We ran DFT (r2SCAN) on KP (P2_12_12_1) and found that its net magnetization is 0.00 μB per atom.

When AgRhP2Se6 (P2/c) is calculated with G₀W₀@r2SCAN, the smallest direct quasiparticle gap from G0W0 on top of r2SCAN is 1.98 eV and the r2SCAN-based G0W0 direct–fundamental gap difference is 0.11 eV.

We ran hybrid DFT (HSE06) on MnSiF6 (R-3) and found that its bandgap calculated with the HSE06 hybrid functional is 6.93 eV.

We ran DFT (PBE) on LaPS (P2_1/m) and found that its formation energy from the elements is -1.67 eV per atom.

We ran r2SCAN+rVV10 on KTl3CuCl5 (P-4m2) and found that its formation energy from the elements is -1.30 eV per atom.

We ran DFT (r2SCAN) on Na3AuNb2O4 (R-3m) and found that its V/N is 12.5 Å3/atom.

We ran r2SCAN+U+rVV10 on TlFe2OCl5 (P4/mbm) and found that its calculated density is 4.21 g/cc and its energy above the lowest-energy combination of other phases is 114 meV atom⁻¹.

When ThNF (R-3m) is calculated with r2SCAN+rVV10, the net magnetization is 0.00 μB per atom.